DFT results

r2SCAN ΔSCF predicts that an Al atom (bonded to 8 Ti at 2.65 to 2.81 Å and 1 Y at 3.41 Å; bonded to the added Y; 0.3 Å into the electrode from the electrode's outer plane) at Y on Hf's site (2.9 Å into the monoclinic HfO2(001) from the electrode's outer plane) in a stack of monoclinic HfO2(001) between Ti3AlC(001) electrodes (remark: atoms' shifts narrowly missed their lab check; one small model of the interface; the stack's own moments are left out) has a core-level Al 2p binding energy (from the Fermi level, calibrated to one measured line) of 71.48 eV. r2SCAN on HSE06 geometries gives N$_{O}$–Cl$_{O}$ in β-Ga$_{2}$O$_{3}$ (charge +1, spin 1/2, on the O site with 3 Ga at a mean 1.91 Å and the O site with 3 Ga at a mean 1.87 Å, about C1 symmetry, nucleus: O with 3 Ga at 1.80 to 1.95 Å, 2.97 Å from the atom with the most spin) a quadrupole coupling eQVzz/h of ¹⁷O of 6.18 MHz and a net spin on the atom (in its Voronoi cell) of 0.023 electrons. harmonic transition-state theory on optB88-vdW//rev-vdW-DF2 predicts that the reaction Cu(P(CH3)3)(Cp)* → Cu(P(CH3)3)* + (Cp)* on Al-terminated θ-CuAl2(001) precovered with 3.3 (Cp) per nm² (slab cell with a surface area of 1.83 nm²) (remark: the same calculation in rev-vdW-DF2 missed its lab check on clean surfaces' barriers; the barrier may be far too high, as the path may not begin at the reactant's lowest pose; the surface itself rearranges; the layer rearranges into a higher form than its reference, and a lower one may exist; the search may have missed a lower arrangement of the layer; any barrier to entering the layer is left out; may be too fast, as any rise to the separated fragments isn't counted) has a log10 of the reaction probability per collision from the gas (300 °C, if the layer doesn't block it) of -1.7. HSE06 on r2SCAN geometries gives bismuth on the arsenic sublattice at the Ga-core 30° Shockley partial dislocation in GaAs (F-43m) (Burgers vector 1/6⟨112⟩, line along ⟨110⟩, glide plane (111), core structure: glide set, with its core atoms paired along the line, one defect per 16.0 Å of line) (remark: the same calculation in r2SCAN missed its lab check in Si) a binding energy to the dislocation (positive if they attract, charge 0) of 0.35 eV. DFT-r2SCAN predicts that W$_{5}$Si$_{3}$ (I4/mcm) (W$_{5}$Si$_{3}$ prototype, fully relaxed shear in the (110)[1-11] slip system) (remark: this method missed its lab check) has an ideal shear strength (first peak of the true stress) of 19.0 GPa and a ratio of the ideal strength to the shear modulus of 0.132. DFT-r2SCAN gives Re on Sn's site in rutile SnO2 (P42/mnm) (net spin 0 μB at charge +3 and 1 μB at charge +2) (remark: one charge would lose its carrier to a band; such values missed their lab check) a relaxation energy (charge +3, from the geometry of charge +2) of 0.75 eV, a Huang Rhys factor (charge +3, from the geometry of charge +2) of 18, an effective phonon energy (charge +3, along the +3/+2 configuration coordinate) of 32 meV, a relaxation energy (charge +2, from the geometry of charge +3) of 0.80 eV, a Huang Rhys factor (charge +2, from the geometry of charge +3) of 19 and an effective phonon energy (charge +2, along the +3/+2 configuration coordinate) of 33 meV. rev-vdW-DF2 gives the band of the O-H stretch of hydrogen-bonded OH bonded to two Al (one mode per cell) at the reacting site after the step Ru(dmbd)(CO)3 → Ru(dmbd)(CO)2* + CO (dmbd = 2,3-dimethylbutadiene) on (0001)-oriented α-Al$_{2}$O$_{3}$ with a hydroxylated surface (15.3 bridging OH sites/nm²) (1.4 nm² per periodic cell) (remark: such values missed their lab check in r2SCAN+rVV10; the product may have lower forms) a harmonic wavenumber of 3534 cm-1. DFT (LDA) predicts that polar orthorhombic (Pca21) HfO$_{2}$ with Al on 12.5% of the cation sites and W on 6.25% of the cation sites (stress-free, Hf$_{26}$Al$_{4}$W$_{2}$O$_{64}$ SQS supercell, one configuration) (remark: not checked against measurements) has a calculated band gap (counting any defect levels) of 2.18 eV. PBEsol on rescaled r2SCAN geometries gives a self-supporting film (orientation (100), thickness 1.22 nm) of PtAl (P2$_{1}$3) (10 atomic layers thick, Al/Pt termination on both sides, each cut 0.92 Å above the adjacent Al/Pt layer, ordered Cl adsorption on the top side at a coverage of 4.2 atoms/nm²) (remark: not checked against measurements) an adsorption energy per Cl atom (against ½ Cl2, negative if bound, without zero-point energy) of -2.03 eV. rev-vdW-DF2 gives the reaction HCHO* → CH2* + O* on Rh(100) (remark: this method missed its lab check) an activation barrier from the adsorbed reactant of 1.05 eV and an energy of the transition state relative to the gas-phase reactant of -0.47 eV. RPBE on rescaled r2SCAN geometries gives one oxygen atom introduced into the amorphous Ta$_{39}$Al$_{14}$N$_{47}$ structure (single cell, highest saddle of the easiest percolating path, local environment Ta(2.01), Ta(2.03), Ta(2.11), Ta(2.45) Å, no ZPE) (remark: not checked against measurements; a lower path may have been missed; for H in metallic glasses such barriers are mostly above the measured ones; a learned potential made the glass) an activation energy of permeation (per atom, from triplet O2 gas) of -1.02 eV. DD-PBE0 on HSE06 geometries predicts that Hf$_{Al}$–C$_{N}$ in wurtzite AlN (charge +1, spin 1/2, about C3v symmetry, nucleus: N with 4 Al at 1.90 to 1.95 Å, 5.09 Å from the atom with the most spin) has an isotropic ¹⁴N hyperfine coupling a of 0.46 MHz, an axial ¹⁴N hyperfine coupling b (A∥ = a + 2b) of 0.47 MHz, a quadrupole coupling eQVzz/h of ¹⁴N of 0.48 MHz and a net spin on the atom (in its Voronoi cell) of 0.008 electrons. DFT-r2SCAN predicts that a Ga atom (neighbours O at 1.84, 1.90 and 1.90 Å; H at 1.59 Å; nearest metal Ga at 2.95 Å; 1.59 Å from the defect) at an O vacancy holding one H (charge +1; as H on metal; the missing O was bonded to 1 Ga and 3 Zn; nearest metals Ga at 1.9 Å, Zn at 2.1 Å, Zn at 2.7 Å, Ga at 2.8 Å and Zn at 3.1 Å) in amorphous Ga-Zn-O with Ga:Zn = 1:1 (remark: not checked against measurements; a learned potential made the glass; without the cell's charged background, about 0.2 eV higher per unit of positive charge; with the core hole its sign may differ) has an initial-state Ga 1s binding-energy shift (relative to its element's mean in the defect-free film) of 0.65 eV and an initial-state Ga 1s binding-energy shift (relative to the same atom without the defect) of 0.43 eV. r2SCAN+rVV10 gives 3-atom Re nanocluster on ML h-BN (without surface reaction) (remark: this method missed its lab check; the flat form may be barely stable, or a saddle; the flat form isn't level) an energy of the heaped or upright form less the flat-lying form of -0.49 eV. rev-vdW-DF2 gives an ordered monolayer of the alkyne C8H6 (R-C≡CH → RCC* + ½ H2, R = phenyl) on bare (0001)-oriented cobalt surface (surface density 3.81 molecules per nm², 2 in each cell) (remark: this kind of calculation missed its lab check; such tilts were far too large) a mean tilt of the tails from the surface normal of 27 degrees. transition-state theory on RPBE with PBEsol's prefactor gives Fe/Pt(111) (single adatom, B step, triangular microfacet) (remark: the same calculation in r2SCAN+rVV10 missed its lab check on barriers) a rate per path of hopping on the terrace (25 °C) of 5.7e+08 s⁻¹, a rate per path of hopping on the terrace (100 °C) of 3.3e+09 s⁻¹, a rate per path of hopping on the terrace (250 °C) of 2.4e+10 s⁻¹ and a rate per path of hopping on the terrace (400 °C) of 7.2e+10 s⁻¹. HSE06 on r2SCAN geometries gives an O atom (bonded to 1 In and 2 Zn; to 1 In and 3 Zn without the defect; 2.70 Å from the defect) at interstitial H (charge -1; as H on metal; nearest metals Zn at 1.6 Å, Zn at 1.7 Å, Zn at 2.8 Å, Zn at 2.8 Å and Ga at 3.0 Å) in amorphous mixed oxide of indium, gallium and zinc in the atomic proportions 2:1:3 (remark: such values missed their lab check; a learned potential made the glass; usually not the lowest form at this charge) a quadrupole coupling C_Q of ¹⁷O of 4.08 MHz. TASK on r2SCAN geometries predicts that heavily O-doped GaAlAs$_{2}$ (P-4m2) with 3.12% substitution on the As sublattice (6.8×10²⁰ cm⁻³) (ordered-alloy crystal, periodically repeated neutral dopant, fixed undoped r2SCAN cell, mirror-only (m) site, no spin–orbit coupling) (remark: not checked against measurements; another form is close in energy, and other methods may prefer it; other states lie between the host-like edges) has a calculated change in the band gap on doping (between the host-like band edges) of 0.068 eV. HSE06 on r2SCAN geometries predicts that a Zn atom (bonded to 5 O; 2.71 Å from the defect) at interstitial H (charge +1; as a hydroxyl; nearest metals Zn at 2.3 Å, Zn at 2.4 Å, Ga at 2.6 Å, Zn at 2.7 Å and Zn at 3.1 Å) in amorphous Ga-Zn oxide (Ga:Zn = 1:2) (remark: such values missed their lab check; a learned potential made the glass; includes a lasting rearrangement of the glass; the sign means little, as η is near 1) has a quadrupole coupling C_Q of ⁶⁷Zn of 8.1 MHz. r2SCAN+rVV10 predicts that the reaction N2H4 → NHNH2* + H* (dissociative adsorption) on rutile TiO$_{2}$(110), clean surface (in-plane supercell area 1.15 nm²) (remark: this method missed its lab check on barriers; sensitive to the slab's thickness) has an activation barrier (from the adsorbed state) of 0.61 eV, a transition-state energy (relative to the separated reactants) of -1.37 eV and a reverse barrier of 0.12 eV. DFT-r2SCAN gives a Zn atom (bonded to 4 O; 3.85 Å from the defect) at interstitial H (charge -1; as a hydroxyl; nearest metals In at 2.6 Å, In at 2.6 Å, Zn at 2.8 Å, In at 2.9 Å and Zn at 3.1 Å) in amorphous mixed oxide of indium, gallium and zinc in the atomic proportions 2:1:2 (remark: not checked against measurements; a learned potential made the glass; it may ionize in a larger cell; metals trap two of the electrons, and in HSE06 such forms are almost never as stable as charge +1; without the cell's charged background, about 0.2 eV higher per unit of positive charge; with the core hole its sign may differ) an initial-state Zn 1s binding-energy shift (relative to its element's mean in the defect-free film) of -0.11 eV and an initial-state Zn 1s binding-energy shift (relative to the same atom without the defect) of -0.08 eV. RPBE//rev-vdW-DF2 gives the Mo$_{3}$Si(110) surface reaction SiHI$_{2}$* → SiI$_{2}$* + H* (Si-terminated slab, 11.8 at./nm² of preadsorbed Si) (slab cell with a surface area of 1.35 nm²) (remark: the surface itself rearranges; an adsorbed state may be short-lived) a reverse activation barrier from the separately adsorbed products of 0.90 eV. r2SCAN+rVV10 predicts that the band of the umbrella of CH3 bonded to N (6 modes per cell) at the reacting site before the step O-Mo(NMe2)3* → O-MoH(NMe2)2* + MeN=CH2 (earlier: Mo(NMe2)4 binds at O-H and loses NMe2 as HNMe2) on alpha-cristobalite SiO$_{2}$ (101) surface carrying 4.9 × 10¹⁴ single silanols/cm² (1.6 nm² per periodic cell) (remark: such values missed their lab check in r2SCAN+rVV10) has a harmonic wavenumber of the band's lowest mode of 1405 cm-1 and a harmonic wavenumber of the band's highest mode of 1449 cm-1. r2SCAN ΔSCF on r2SCAN+rVV10 geometries gives a surface O atom (bonded to H and In, and to Ga of the adsorbate; 0.8 Å above the adsorbate-free surface's top heavy atom) beside the adsorbed product of the step O-GaEt2* + H2O → O-GaEt(OH)* + C2H6 (earlier: GaEt3 binds at O-H and loses Et as C2H6) on In$_{2}$O$_{3}$(111) (bixbyite, hydroxylated, bridging OH: 3.4 nm⁻²) (surface coverage 0.56 nm⁻²) (remark: its lab check passed, but had no case like this; the product may have lower forms) a core-level O 1s binding energy (from the vacuum level of the adsorbate-free surface, calibrated to one measured line) of 536.03 eV, a core-level O 1s binding-energy shift (relative to the substrate's own line) of 2.16 eV, an initial-state part of the O 1s shift (relative to the substrate's own line) of 0.79 eV and a final-state (screening) part of the O 1s shift (relative to the substrate's own line) of 1.37 eV.